First-principles data

Crystal & Space group & Theory & Result \\
\hline
Ba2SrRuO6 & Fm-3m & r2SCAN & Ba 5p orbital occupancy per atom 5.9; occupied Ba 5p band centre relative to E_F -11.86 eV; Ru 4d orbital occupancy per atom 5.3; occupied Ru 4d band centre relative to E_F -4.89 eV; O 2p orbital occupancy per atom 5.1; occupied O 2p band centre relative to E_F -2.42 eV \\
NpCeLi2S4 & P2/m, No. 10 & r2SCAN & d_NN(Li–S) 2.78 Å; d_NN(Np–S) 2.82 Å; d_NN(Ce–S) 2.84 Å \\